| formula | symmetry | system | theory | electron affinity [eV] | measured |
|---|---|---|---|---|---|
| HfO2 | P42/nmc | (100) surface, 7.1 Å film | DFT (PBE) | 2.10 | HfO2 (phase not stated): electron affinity 2.7 eV |